First-principles data

| compound | space group | system | method | remark | result |
|---|---|---|---|---|---|
| Ga4PN3 | P-43m | under biaxial strain of +2% in the (111) plane, other dimensions fixed | PBEsol | - | mean distance to the nearest neighbour 2.049 Å; shortest distance from Ga to its first shell of neighbours 2.020 Å; longest distance from Ga to its first shell of neighbours 2.244 Å |
| W2SeTe3 | - | isolated sheet | PBEsol | - | computed band gap 1.16 eV |
| InGa3Te2Se2 | P3m1 | under uniaxial strain of -2% in the [0001] direction | HSE06@PBE | doubtful: the step to a band edge, which was taken from another method's bands, may not hold here | computed band gap 0.00 eV |
| w-BN | P63mc | - | LDA | doubtful: it includes the strain energy of another functional's geometry | energy relative to the P63/mmc structure -45.52 meV/atom |